Computed values

formula & space group & method & net magnetization [μ_B/atom] \\
\hline
rhombohedral Yb2Sr6As2Te5 & R-3m, #166 & r2SCAN+rVV10 & 0.00 \\